Simulation summary

LAK gives BaGe3Pd in I4mm, tetragonal (r2SCAN structure) a Fermi velocity averaged over the Fermi surface of 8.43 ×10⁵ m/s.
r²SCAN gives HLiPd in P4/mmm, tetragonal (r2SCAN structure) a Fermi velocity averaged over the Fermi surface of 10.4 ×10⁵ m/s.
HSE predicts that GaLa3 in Pm-3m, cubic (r2SCAN structure) (remark: the lattice has imaginary phonons at 295 K in one or more functionals) has a Fermi velocity averaged over the Fermi surface of 4.56 ×10⁵ m/s.
HSE gives Rh5Y in P6/mmm, hexagonal (r2SCAN structure) a Fermi velocity averaged over the Fermi surface of 6.11 ×10⁵ m/s.
r²SCAN + spin-orbit coupling gives C14 Laves phase KPb2 (r2SCAN structure) a Fermi velocity averaged over the Fermi surface of 5.54 ×10⁵ m/s.
LAK predicts that Be5Pd in F-43m, cubic (r2SCAN structure) has a Fermi velocity averaged over the Fermi surface of 5.42 ×10⁵ m/s.
GGA-PBEsol gives D022 niobium trialuminide (r2SCAN structure) a Fermi velocity averaged over the Fermi surface of 4.11 ×10⁵ m/s.
HSE gives IrSb in P63/mmc, hexagonal (r2SCAN structure) (remark: the lattice has imaginary phonons at 295 K in one or more functionals) a Fermi velocity averaged over the Fermi surface of 10.5 ×10⁵ m/s.
r²SCAN + spin-orbit coupling predicts that AlGeNa in P4/nmm, tetragonal (r2SCAN structure) has a Fermi velocity averaged over the Fermi surface of 4.40 ×10⁵ m/s.
LAK predicts that Li2PdH2 in I4/mmm (r2SCAN structure) has a Fermi velocity averaged over the Fermi surface of 7.51 ×10⁵ m/s.
GGA-PBEsol predicts that SrNi12B6 in R-3m (r2SCAN structure) has a Fermi velocity averaged over the Fermi surface of 2.96 ×10⁵ m/s.
r²SCAN + spin-orbit coupling predicts that α-zirconium diantimonide (r2SCAN structure, axes c < a < b) has a Fermi velocity averaged over the Fermi surface of 3.99 ×10⁵ m/s.